Simulation summary

Crystal  Case  Method  Remark  QTAIM charge of the kicked Ge atom prior to the kick [e]  Mean partial charge from Bader analysis on the germanium attached to it before momentum transfer [e]
surface formed when 12.5 Cl atoms per nm² are added to clean Ge(100) with p(2×2) dimer buckling  recoil ejection of GeCl2 from the surface, center-of-mass impulse on GeCl$_{2}$ along the outward normal, with its Ge atom 1.46 Å below the highest atom and 2 Ge-Ge bonds to the substrate, cell area 1.28 nm², T = 0 K  DFT (r2SCAN)  Bader's method divides the host's own bonds unreliably  0.97  0.71